{"compound": "β-silicon nitride", "system": "N-vacancy-assisted migration of N-site O, path: the lowest for long-range travel along one line, charge +2", "method": "DD-r²SCAN", "remark": "a rival form or path lies close; the pair may not be bound; not checked against measurements", "minimum eigenvalue of ΔP_ij = P_ij(saddle) − ⟨P_ij(ground state)⟩, averaged over orientations, P being the elastic dipole tensor (positive for expansion) [eV]": -9.0, "intermediate principal value of the saddle-point elastic dipole tensor relative to the orientation-averaged ground state (positive = expansive) [eV]": 4.1, "max. principal value of the migration dipole tensor, transition state minus orientational average of the ground state (> 0 for expansion) [eV]": 18.3}
{"compound": "4H-silicon carbide", "system": "H interstitial (H_i), polytype 4H, total charge Q = -1", "method": "PBEsol", "nearest-neighbor H–Si distance [Å]": 1.79, "radial force constant of the shortest H–Si pair [eV/Å²]": 0.6, "d(H–Si) for the 2nd–4th nearest Si atoms [Å]": 1.82, "H–Si stretching force constant for the 2nd to 4th nearest Si atoms [eV/Å²]": 0.2, "distance between H and its 6 nearest C neighbours [Å]": 2.23, "H–C bond-stretching force constant (6 nearest C neighbours) [eV/Å²]": 3.0}
{"compound": "water-induced Si–Si bond scission in the Si(SiH3)2(OH)-SiH3 cluster model of silicon in aqueous solution", "system": "6 additional explicit water molecules, pure water, associative mechanism", "method": "PBE0-D3(BJ)/SMD//B3LYP-D4", "remark": "this method missed its lab check", "activation free energy at 25 °C (largest rise from the reactants or any earlier minimum) [kJ mol⁻¹]": 87.7, "log10 of the pseudo-first-order Eyring rate constant per bond in s⁻¹ at 25 °C in pure water": -2.6}
{"compound": "a-In-Ga-O (cation ratio In:Ga = 1:1)", "system": "Ga atom (bonded to 4 O at 1.80 to 1.85 Å), quenched structure 4, no defects", "method": "r²SCAN with semicore states", "remark": "such values missed their lab check; a learned potential made the glass", "⁷¹Ga C_Q [MHz]": -13.8}
{"compound": "gas-phase reaction Rh(CH2CHCH2)(CO)2 → Rh(CH2CHCH2)(CO) + CO", "method": "ωB97M-V//PBE0-D3(BJ)", "remark": "not checked against measurements", "ΔH_r(T = 298 K) [kJ mol⁻¹]": 176.0}
{"compound": "gaseous CoFCl", "system": "name: chlorofluorocobalt", "method": "ωB97M-V//ωB97X-D3(BJ)", "remark": "not checked against measurements", "vertical ionization energy [eV]": 11.09, "adiabatic ionization energy [eV]": 10.90, "EA (vertical) [eV]": 2.25, "adiabatic electron affinity [eV]": 2.31, "negative-ion vertical detachment energy [eV]": 2.39}
{"compound": "ligand dissociation step Ru(acac)(CO)2(ad) → acac(ad) + Ru(CO)2(ad) on the (0001) facet of Ru", "system": "acac: acetylacetonate", "method": "rev-vdW-DF2", "remark": "this method puts whole depositions too far uphill", "ΔE of reaction with adsorbates at infinite separation [eV]": 0.09}
{"compound": "graphite(0001) surface", "system": "one impact of a neutral 30 eV Ar atom, incident along the normal, aimed at a point 0.1 Å from the middle of the widest gap between the top atoms, on a line that passes 1.32 Å from C at the top and 1.36 Å from C at the top, slab at 0 K", "method": "RPBE molecular dynamics", "remark": "not checked against measurements; the slab relaxed to another structure in this functional; one trajectory, not a mean", "kinetic energy E_k of Ar after scattering from the surface [eV]": 2.03, "scattered Ar energy normalized to its incident energy [%]": 6.8}
{"compound": "TiN(100) (clean surface)", "system": "reaction HfCp2Me2 → Hf(C5H5)2Me* + Me* (HfCp2Me2 = bis(cyclopentadienyl)dimethylhafnium), A = 1.16 nm² per cell", "method": "RPBE//r²SCAN+rVV10", "remark": "r2SCAN+rVV10 missed its lab check on barriers", "E_a from the adsorbed state [eV]": 1.38, "E_TS − E(separated reactants) [eV]": 1.83}
{"compound": "tetragonal (P42/nmc) HfO2 with Zr on 25% of the cation sites, with the dopants filling adjacent cation planes in turn, normal to the polar phase's c axis", "system": "stress-free, Hf24Zr8O64 cell", "method": "LDA", "remark": "the same calculation in r2SCAN+rVV10 missed its lab check", "relative energy (polar Pca2_1 phase = 0) [meV per formula unit]": 53.9}
{"compound": "reaction AlH3(N(CH3)3)* → AlH3* + N(CH3)3* on Al-terminated γ-TiAl(110)", "method": "RPBE//rev-vdW-DF2", "remark": "this method puts whole depositions too far uphill", "ΔE of reaction with adsorbates at infinite separation [eV]": 0.23}
{"compound": "half-Heusler MgPtSb", "method": "PBEsol + Boltzmann transport", "remark": "the same calculation in r2SCAN missed its lab check", "intrinsic (phonon-limited) resistivity ρ at 295 K [micro-ohm cm]": 11.8, "intrinsic (phonon-limited) resistivity ρ at 373 K [micro-ohm cm]": 15.1, "intrinsic (phonon-limited) resistivity ρ at 673 K [micro-ohm cm]": 27.5}
{"compound": "(101) surface of α-cristobalite SiO2 with a single-silanol density of 4.9 nm⁻²", "system": "C atom (in a molecule with no bond to the surface; bonded to 3 H and N; one of 8 alike) of intact adsorbed Sn(NMe2)4, surface coverage 0.61 nm⁻²", "method": "r²SCAN on r²SCAN+rVV10 geometries", "ground-state QTAIM charge of C [e]": 0.28, "Bader charge of C with the core hole (hole charge included) [e]": -0.77, "ΔN_Bader of the adsorbate (core-hole state minus ground state, overestimates charge transfer)": 0.06, "difference between the highest and lowest initial-state C 1s shifts of like atoms [eV]": 0.43}
{"compound": "Cu substituted for W at the (211) twin boundary of C11b-type WSi2", "system": "1 solute atom per 0.85 nm²", "method": "PBEsol", "remark": "not checked against measurements", "solute-induced change in the work of separation per solute atom in the Rice-Wang model, lowest-energy site on either fracture surface (negative = embrittling) [eV]": -1.82}
{"compound": "FeCl2⁺ formation via neutral loss of CO from FeCl2(CO)⁺ in the gas phase", "method": "ωB97M-V//ωB97X-D3(BJ)", "remark": "not checked against measurements", "dissociation energy at 0 K [eV]": 1.18}
{"compound": "Y (yttrium)", "space_group": "No. 194", "system": "coherent twin boundary with (10-12) as the twin plane", "method": "r2SCAN", "remark": "rough", "normal displacement across the fault (positive for expansion) [Å]": -0.08}